Crystal & Space group & Method & Result \\
\hline
TiMnIr$_{8}$ & P4/m & r²SCAN & V/N 14.2 Å^3/atom \\
Ba$_{3}$MgTe$_{4}$ & Pm$\bar{3}$m & GGA-PBEsol & θ$_{D}$ from elastic constants 181.5 K \\